{"compound": "IrTa₄W₃", "space_group": "Pmmm", "system": "Ti_Ta (next to 2 Ir and 6 W), 1 of 16 replaced", "method": "DFT-r2SCAN", "lattice constant a [angstrom]": 3.231, "b [angstrom]": 4.536, "unit-cell parameter c [angstrom]": 9.034, "average distance from the dopant site to its 8 nearest neighbors [angstrom]": 2.773, "relative change in volume per atom [%]": -0.375}
{"compound": "Cl₂Cs₂F₄Hf", "space_group": "C2/m", "method": "GW (G₀W₀@r2SCAN)", "theoretical largest gap near EF [eV]": 8.846, "theoretical highest occupied to lowest unoccupied eigenvalue gap [eV]": 8.846}
{"compound": "Nb2Mn3Ge", "space_group": "P63/mmc", "method": "DFT-r2SCAN", "second-order elastic constant C13 [GPa]": 60.02, "second-order elastic constant C33 [GPa]": 328.5, "second-order elastic constant C44 [GPa]": 74.41, "largest single-site spin moment (m_max) [Bohr magnetons]": 2.023, "VRH Poisson's ratio": 0.194, "longitudinal sound speed in the polycrystalline material [km s⁻¹]": 5.662}
{"compound": "Ti6PtIn", "space_group": "Pm-3", "system": "neutral In-on-Ti antisite, 32-atom cell", "method": "DFT-PBEsol", "DOS within ~0.4 eV of EF [states/eV per atom]": 1.165}
{"compound": "CsCaI3", "space_group": "Cmcm", "system": "Te substituting for I (5-fold site), 1 in 18", "method": "DFT-HSE06", "ΔE_sub [eV]": 2.13}
{"compound": "In3Ga5Se4S4", "space_group": "P3m1", "system": "Bi substituting for Se (site 4 of 4), 1 in 12", "method": "PET-OMAD-S+D3(BJ) (machine-learned potential)", "ΔE_sub [eV]": 2.04}
{"compound": "C₅Ti₄Zr₂", "space_group": "R3̄m", "system": "neutral Zr_Ti (site 1 of 2), supercell of 33 atoms", "method": "DFT-HSE06", "DOS within ~0.4 eV of EF [states/eV per atom]": 0.372}
{"compound": "Lu2Si2O7", "space_group": "P21/m", "system": "neutral O vacancy (site 1 of 5), 44-atom cell, from the pure elements", "method": "SevenNet-0 (machine-learned potential)", "E_form [eV]": 6.18}
{"compound": "NiSiTh", "space_group": "I4₁md", "method": "r2SCAN+rVV10", "volume [Å3/atom]": 19.2}
{"compound": "ordered PdSe₀.₇₅S₁.₂₅", "space_group": "P3m1", "method": "vdW-DF3-opt1", "DOS within ~0.4 eV of EF [states/eV per atom]": 0.365}
{"compound": "Br₃CsIn", "space_group": "P1̄", "method": "vdW-DF-cx", "theoretical largest gap near EF [eV]": 2.723, "theoretical highest occupied to lowest unoccupied eigenvalue gap [eV]": 2.723}
{"compound": "lanthanum vanadate", "space_group": "I4₁/a", "system": "(001)-oriented surface, 5.9 Å thick", "method": "DFT (LDA)", "remark": "doubtful: it includes the strain energy of another functional's geometry", "surface energy [J/m2]": 0.83}